DFT results

compound & space group & system & theory & remark & result \\
\hline
wurtzite ZnO & - & Pd replacing Zn, charge -1, spin 1/2, about Cs symmetry, nucleus: O with 3 Zn at 1.93 Å and 1 Pd at 2.31 Å, 2.31 Å from the atom with the most spin & HSE & - & principal ¹⁷O hyperfine value (smallest in size) -38.3 MHz; principal ¹⁷O hyperfine value (middle in size) -38.5 MHz; principal ¹⁷O hyperfine value (largest in size) -72.5 MHz; core-polarization part of the isotropic ¹⁷O hyperfine coupling 8.81 MHz \\
β-Si3N4(10-10) (bare, then 2 N exchanged for 3 O, 3.0/nm²) & - & recoil ejection of SiO from the surface, 13.9 eV recoil along the outward surface normal applied to SiO as a unit, bridging ligands included, 2 Si-N, 1 Si-O and 1 O-Si surface bonds, Si 0.88 Å beneath the topmost atom, 1.32 nm² supercell, T = 0 K, single MD trajectory, fragment taken as the kicked atoms with any ligands carried along, less any that detached & r²SCAN molecular dynamics & - & rise of the departing fragment (at 7.15 fs) 0.53 Å; rise of the departing fragment (at 15.75 fs) 1.05 Å; rise of the departing fragment (at 27.02 fs) 1.55 Å; rise of the departing fragment (at 43.82 fs) 2.05 Å; rise of the departing fragment (at 63.62 fs) 2.54 Å; rise of the departing fragment (at 86.82 fs) 3.00 Å \\
the reaction CH3OH* → CH3* + OH* on Ir(111) precovered with 1.9 (Cp) per nm² & - & 1.61 nm² cell & optB88-vdW//rev-vdW-DF2 & the same calculation in rev-vdW-DF2 missed its lab check on clean surfaces' barriers; the layer has a lower arrangement that the search missed; it binds differently on the clean surface; the clean surface's cell may differ in width & energy of the transition state less that on the clean surface, both relative to the gas -0.17 eV \\
α-cristobalite SiO2(101) surface with 4.9 single silanol groups per nm² & - & band of the antisymmetric N-C stretch of CH3 bonded to N (mixed with the rock of CH3 bonded to N; the higher in wavenumber of 2 such; one mode per cell) at the reacting site after the step O-HfCl3* + Me2NNH2 → O-HfCl2(NHNMe2)* + HCl (earlier: HfCl4 binds at O-H and loses Cl as HCl), cell area 1.6 nm² & rev-vdW-DF2 & not checked against measurements; the product may have lower forms & infrared intensity (per cell, field normal to the surface) 1.0 km/mol \\
Mo & Im-3m, cubic & ordered alloy with Se substituting for 1 of 16 Mo atoms, Mo15Se (Pm-3m), neutral cell, [100] uniaxial tension with lateral and shear stresses relaxed & r²SCAN & - & true tensile stress (at 1% tensile strain) 3.06 GPa; true tensile stress (at 2.5% tensile strain) 7.29 GPa; true tensile stress (at 5% tensile strain) 13.6 GPa; true tensile stress (at 7.5% tensile strain) 18.9 GPa; true tensile stress (at 10% tensile strain) 22.8 GPa; true tensile stress (at 12.5% tensile strain) 24.9 GPa \\
H3PO4-assisted hydrolysis of the Si–O bond in the SiO2 cluster model SiF3-OSiF3 in aqueous solution & - & microsolvated by 3 extra waters, 1 mol/L etchant, associative route & LC-ωPBE-D3(BJ)/SMD//B3LYP-D4 & this method missed its lab check; in ωB97M-V/SMD it lies below a neighboring minimum, so is no barrier from that side & Gibbs energy of the second transition state relative to the separated reactants (2 H transfers, 25 °C) -8.3 kJ/mol \\
clean Ag(111) single-crystal surface & - & ordered monolayer of the alcohol C10H5F17O (R-OH → RO* + ½ H2, R = 1H,1H,2H,2H-perfluorodecyl), packing density 2.78 molecules/nm², 1 per supercell & rev-vdW-DF2 & this kind of calculation missed its lab check & monolayer thickness (from the uncoated surface's top atom to the molecules', not counting H) 11.6 Å \\
InGaZnO4 in the R3m structure with 11.1% Ge occupancy of the Zn positions (dopant density 1.4×10²¹ cm⁻³) & - & crystalline, separate Ga and Zn layers, periodic dopants (q = 0, site sym. m), undoped r2SCAN cell, w/o SOC & TASK on r²SCAN geometries & the same calculation in HSE06 missed its lab check & computed change in the band gap (undoped host with as many electrons in jellium) -0.064 eV; rise of the absorption edge (undoped host with as many electrons in jellium) 1.755 eV; optical effective mass (undoped host with as many electrons in jellium) 0.624 m_e; unscreened plasma energy (undoped host with as many electrons in jellium) 2.45 eV \\